1. Sn$_{2}$GaNiCo$_{2}$ (space group Cmmm, no. 65): r2SCAN largest site-resolved magnetic moment 1.15 μ_B, net magnetization 0.00 T, magnitude of the spin polarization at the Fermi level 0.00 %, FM stabilisation energy against the most favourable competing order -39 meV per magnetic atom
2. TiLi$_{2}$O$_{2}$ (space group P3m1, no. 156): r2SCAN (remark: the magnetic order is undecided) largest site-resolved magnetic moment 0.38 μ_B, net magnetization 0.00 T, magnitude of the spin polarization at the Fermi level 0.00 %, FM stabilisation energy against the most favourable competing order 0.0 meV per magnetic atom